Task: estimate the r²SCAN result for an H atom (of a hydroxyl; nearest O at 0.995 and 1.73 Å; its O has Ga at 1.87 Å (which has 5 O), In at 2.10 Å (6 O)) at interstitial H (charge +1; as a hydroxyl; nearest metals Ga at 2.3 Å, In at 2.6 Å, Ga at 2.6 Å, Zn at 2.7 Å and Ga at 2.9 Å) in amorphous InGaZnO₄ (a-InGaZnO₄) (remark: such values missed their lab check, which had only other elements; a learned potential made the glass).
Answer: quadrupole coupling C_Q of ²H 0.203 MHz and field-gradient asymmetry η 0.12